orthorhombic Pb3Mo2Sb (space group #42); HSE06 hybrid DFT; computed band gap: 0.0 eV
hexagonal W2TaN3 (space group #186); HSE06 hybrid DFT; computed band gap: 0.0 eV
monoclinic Bi3SbS3Te3 (space group #6), -2.4% strain along the [010] axis, no transverse cell relaxation; HSE06+D3(BJ); computed band gap: 0.8 eV
orthorhombic Hf3Se (space group #63), same cell size and shape as Ti3Se; r2SCAN meta-GGA; computed band gap: 0.0 eV
Cu2ZnZrS2Te2 (space group Fmm2), at 4 GPa; HSE06 hybrid DFT; computed band gap: 1.7 eV
trigonal Cd2MgS3 (space group #164); PBEsol+D3; computed band gap: 0.8 eV
tetragonal HfGeO4 (space group #88), (001) in-plane biaxial strain of +1.2%; DD-RSH-CAM+SOC; computed band gap: 7.5 eV
rhombohedral AlCdPSe (space group #160); HSE06 hybrid DFT; computed band gap: 2.4 eV